When Pb4SnSTe2Se2 (C2/m, #12) is calculated with PBEsol (remark: doubtful: the gap is so narrow that the bands may be crossed or inverted), the calculated minimum direct energy gap is 0.104 eV.

When radium cadmium phosphide (RaCd2P2) (P-3m1, #164) is calculated with SCAN0, the calculated band gap is 2.02 eV.